Simulation summary

When a (11-20)-oriented Al4NP3 surface (R3m) (5.5-Å-thick slab) is calculated with DFT (LDA), the E_vac − E_CBM is 5.04 eV.
When a (110)-oriented HgSb2 surface (I41/amd) (4.1-Å-thick slab) is calculated with DFT-r2SCAN, the E_vac − E_CBM is 3.54 eV.